SrSi4O9 in C2 by BLYP -> electron band mass 0.61 m_e